Computed values

At the HSE06 level, triclinic AgMnInS3 [P1] shows a me* of 0.23 m_0.
At the PBEsol level, CsRbK2O4 [C2] shows a me* of 0.97 m_0.
At the r2SCAN+D3(BJ)-ATM level, monoclinic NaAgIn2S2Te2 [C2] shows a me* of 0.17 m_0.
At the HSE06 level, rhombohedral Na2RuI6 [R-3] shows a me* of 1.03 m_0.
At the HSE06 level, rhombohedral HgPb4S5 [R-3m] (remark: doubtful) shows a me* of 0.19 m_0.
According to PBEsol+D3(BJ)+U, tetragonal Mg2CdZnTe4 [I-42m] has a me* of 0.13 m_0.
At the LAK level, trigonal YScAlN3 [P3m1] (uniaxial [0001] strain of -1%) shows a me* of 0.33 m_0.
According to r2SCAN, LiSrP [P4/nmm] has a me* of 0.26 m_0.
At the MS1 level, tetragonal Bi2O2BrI [P4mm] shows a me* of 0.38 m_0.
At the r2SCAN+D3(BJ)-ATM level, YHfTaO6 [P42nm] shows a me* of 1.72 m_0.
At the LDA level, rhombohedral NaRhS2 [R-3m] shows a me* of 0.26 m_0.
At the optB88-vdW level, rhombohedral Cs2K2CdP2 [R-3m] shows a me* of 0.30 m_0.
According to PBEsol, RbKCa2P2 [P4mm] has a me* of 0.28 m_0.
According to HSE06+D3(BJ), trigonal Hf4ZrS6Se4 [P3m1] has a me* of 0.62 m_0.
At the PBEsol+D3 level, Be2CuInS4 [I-42m] shows a me* of 0.24 m_0.
At the PBEsol level, triclinic BeZnSn2P2As2 [P1] (remark: doubtful) shows a me* of 0.22 m_0.
According to PBEsol, monoclinic Ag2InGaGeO6 [C2] has a me* of 0.39 m_0.
At the HSE06 level, trigonal NaScS2 [P-3m1] shows a me* of 0.88 m_0.
According to PBEsol, tetragonal AgGaCl4 (silver tetrachlorogallate) [I-4] has a me* of 0.48 m_0.
According to r2SCAN, tetragonal EuLiSF [P4/nmm] has a me* of 0.53 m_0.
At the rev-vdW-DF2 level, orthorhombic LuMoN3 [Ama2] shows a me* of 1.03 m_0.
According to r2SCAN, monoclinic Cu2CdSiSeTe3 [Cm] (remark: doubtful) has a me* of 0.10 m_0.
According to r2SCAN, BaCaPdO4 [P2/m] has a me* of 1.88 m_0.
According to PBEsol, AgAuCuSbS4 [P222] (remark: doubtful: the gap is so narrow that the bands may be inverted) has a me* of 0.79 m_0.